formula, space group, case, method, remark, result
monoclinic Cu2SiS3, -, +2.4% uniaxial strain along [001], r2SCAN meta-GGA, without LO-TO splitting, highest zone-center phonon frequency 550 cm-1
Ag5Ge, C2/m, -, HSE06 hybrid DFT, -, theoretical band gap 0.0 eV
AsOF, Cc, -, SevenNet-0+D3(BJ) (machine-learned potential), -, volume 16 Å³/atom
Sr2PtH4, I4/mmm, +1% biaxial strain in the (001) plane, optB88-vdW, -, volume 15 Å³/atom
CdZn3O4, P-4m2, -, DFT (PBEsol), -, lowest optical phonon at the zone centre (negative if imaginary) 63.27 cm⁻¹
Ga5AlAs6, C222, -, DFT (PBEsol), -, hole mass (harmonic mean over directions) 0.098 m_e; shear modulus (Hill average) 42.56 GPa; Young's modulus (Hill average) 106.1 GPa; Poisson's ratio (Hill average) 0.247; Vickers hardness (empirical estimate) 6.426 GPa
MgZrRuAg, P4mm, -, HSE06 hybrid DFT, -, density of states within about 0.2 eV of the Fermi level 0.398 states/eV per atom; mean Fermi velocity 5.259 10⁵ m/s
GaBPSb, I212121, -, HSE06 hybrid DFT, -, formation energy 0.0 eV/atom